We ran r²SCAN on Sr₃Cu₂O₆ [I4/mmm, No. 139] and found that its magnetic moment per atom is 0.00 Bohr magnetons per atom.
We ran r2SCAN+rVV10 on RbClF4 [I4/mcm] and found that its magnetic moment per atom is 0.00 Bohr magnetons per atom.
We ran r2SCAN+rVV10 on RhAs3 [Im-3] and found that its magnetic moment per atom is 0.00 Bohr magnetons per atom.
When NbO₂F [P4/mmm, No. 123] is calculated with r2SCAN+rVV10, the magnetic moment per atom is 0.00 Bohr magnetons per atom.
When Li₅Rh₂ [P4/mbm, No. 127] is calculated with r2SCAN+rVV10, the magnetic moment per atom is 0.00 Bohr magnetons per atom.
We ran r2SCAN+rVV10 on Cd₃ZnTe₄ [C2, No. 5] and found that its magnetic moment per atom is 0.00 Bohr magnetons per atom.
We ran rev-vdW-DF2 on SbCl₅ [Pmmn, No. 59] and found that its magnetic moment per atom is 0.00 Bohr magnetons per atom.
When K2SnF6 [P-31c] is calculated with PBE0, the magnetic moment per atom is 0.00 Bohr magnetons per atom.